Simulation summary

When 4H-SiC (P63mc) with V on 1.56% of the Si sites (7.6×10²⁰ cm⁻³) (periodic array of neutral dopants, site beside 4 C (quasi-cubic), at the undoped r2SCAN lattice, site symmetry m, no spin-orbit coupling) is calculated with HSE06 on r²SCAN geometries (remark: not checked against measurements; another form is close in energy, and other methods may prefer it), the mean energy of the second-lowest majority-spin V d level in the conduction band relative to the VBM is 4.04 eV, the bottom of the second-lowest majority-spin V d level in the conduction band above the valence band edge is 3.97 eV, the second-lowest majority-spin V d CB-level top, E − E_VBM is 4.15 eV, the filling fraction of the second-lowest V d level in the conduction band for the majority spin is 0.0 % and the V-projected weight of the second-lowest majority-spin V d level within the conduction band is 44 %.